Computed values

[HSE06+SOC] tetragonal CuGaI₄ (space group I4̄, No. 82), free holes: maximum S²σ/τ at room temperature = 8.2 ×10¹⁰ W/(m K² s), maximum S²σ/τ at 600 K = 22 ×10¹⁰ W/(m K² s), maximum S²σ/τ at 900 K = 34 ×10¹⁰ W/(m K² s)
[r2SCAN+SOC] tetragonal Zn₂SnTe₄ (space group P4̄2m, No. 111), free holes (remark: The undoped crystal's own electrons and holes change the coefficient by 10 μV/K or more up to 10¹⁹ per cm³ at 300 K, up to 10²⁰ at 600 K and up to 10²⁰ at 900 K, and the second set's often at heavier doping and lower temperature too. Those values, of which some even have their sign reversed, hang on the gap, and on giving electrons and holes the same relaxation time. r2SCAN usually makes a gap too narrow. HSE06 gives these bands a gap of 0.19 eV): (S²σ/τ)_max at room temperature subject to abs(S) ≥ 100 μV/K = 5.1 ×10¹⁰ W/(m K² s), (S²σ/τ)_max at T = 600 K subject to abs(S) ≥ 100 μV/K = 21 ×10¹⁰ W/(m K² s)
[HSE06+SOC] orthorhombic silver tantalate (space group Cmcm, No. 63), free holes: maximum S²σ/τ at room temperature = 26 ×10¹⁰ W/(m K² s), maximum S²σ/τ at 600 K = 35 ×10¹⁰ W/(m K² s), maximum S²σ/τ at 900 K = 34 ×10¹⁰ W/(m K² s)
[r2SCAN+SOC] tetragonal ordered ZnTe₀.₅S₀.₅ (space group P4̄m2, No. 115), free holes: (S²σ/τ)_max at room temperature subject to abs(S) ≥ 100 μV/K = 3.1 ×10¹⁰ W/(m K² s)